Calculated properties

We ran MS0 on SnGeSSe (R3m) (+1.5% biaxial strain in the (0001) plane) and found that its strain energy per atom is 3.391 meV/atom and its average in-plane stress (tensile positive) is 1.349 GPa.

When NbAsP (P4/nmm) is calculated with PET-OMat-S (machine-learned potential), the GH is 85.67 GPa, the E_VRH is 215.1 GPa, the single-crystal elastic constant C11 is 237.6 GPa, the single-crystal elastic constant C12 is 114.5 GPa, the single-crystal elastic constant C13 is 81.18 GPa and the single-crystal elastic constant C33 is 290.1 GPa.